Computed values

When Hf2B2As in R-3m is calculated with Meep, on r2SCAN, the wire-grid extinction ratio (ER) at λ = 193 nm is 25.7 dB and the TM transmittance of the wire-grid polarizer at 193 nm is 31 %.

When Ga2InAg3Se6 in I-4 is calculated with r2SCAN's bands fitted to HSE06's (with spin-orbit coupling), the band-gap energy of the bands employed, from HSE06 with spin-orbit coupling (SOC) is 1.21 eV.

We ran DFT (r2SCAN) on L12 scandium trialuminide in Pm-3m (spin-orbit: if heavy) and found that its lowest principal value of ρe-ph at room temperature from r2SCAN with any correction for spin-orbit interaction is 6.24 μΩ·cm, its resistivity anisotropy ρ_max/ρ_min (r2SCAN, with any spin-orbit correction) is 1.00, its phonon-limited resistivity at 77 K from the Ziman formula (r2SCAN, including any spin-orbit correction) is 0.45 μΩ·cm, its phonon-limited TCR at room temperature (r2SCAN, including any SOC correction) is 0.412 % per K, its τ_Drude (300 K, r2SCAN, SOC-corrected where applicable) is 22.3 fs and its plasma energy ħω_p calculated with r2SCAN, including any SOC shift is 5.93 eV.

We ran r2SCAN+rVV10 on 1T'''-molybdenum disulphide and found that its E_form is -0.80 eV atom⁻¹. Experimentally, MoS2 (P63/mmc) has a formation enthalpy of -276 kJ/mol, or -0.954 eV/atom.